Compound & Symmetry & System & Functional & Remark & Result & experimental value \\
\hline
O2 Zn1 & Pa-3 & uniaxial strain ε = +3% along [110] & BLYP & - & median optical transition energy E_med 8.978 eV & - \\
Mo3 Te4 & R-3 & uniaxial strain ε = +1% along [0001] & HISS & - & theoretical VBM–CBM gap 0.00 eV & unstrained Mo3 Te4 (hR15, R-3): band gap 0 eV (a metal, no gap) \\
Cr1 Si2 & P4/mmm & - & DFT (PBEsol) & not the ground state & minimum optical phonon frequency ω_min at the Γ point (imaginary modes negative) 208.5 1/cm & - \\
Ta2Ru & C2/m & +2.4% uniaxial strain along [100] & HSE06 hybrid DFT & - & density of states N(E) averaged over approximately EF ± 0.2 eV 0.468 states/eV per atom; energy difference ΔE with respect to the unstrained lattice 6.631 meV/atom; σ_uniaxial (tensile > 0) 5.089 GPa & - \\
Br1 Ca2 N2 & C2/c & (010) plane strained biaxially by -1% & r2SCAN meta-GGA & - & longest Ca bond length in the first coordination shell 2.688 Å; out-of-plane strain ε⊥ for the (010) orientation 0.913 % & - \\
Au7Ni2In2 & Immm & - & r2SCAN meta-GGA & - & formation energy from the elements -0.06 eV/atom & - \\
Hf1 Si4 Ti5 & P4/m & - & DFT-LDA & doubtful: it includes the strain energy of another functional's geometry & formation energy from the elements -0.81 eV/atom & - \\
Ga1 N3 Sc2 & Imm2 & - & r2SCAN meta-GGA & doubtful & hole eff. mass (directional harmonic avg.) 2.686 mₑ & - \\